| formula | functional | remark | rate per path of hopping in the easiest direction (25 °C) [s⁻¹] | rate per path of hopping in the easiest direction (100 °C) [s⁻¹] | rate per path of hopping in the easiest direction (250 °C) [s⁻¹] |
|---|---|---|---|---|---|
| isolated Pb adatom on Ru(101̄0) | transition-state theory on RPBE with PBEsol's prefactor | the same calculation in r2SCAN+rVV10 missed its lab check on barriers; the program warned about an electronic state; the slab's magnetism may be an artefact | 2.2e+09 | 8.5e+09 | 3.9e+10 |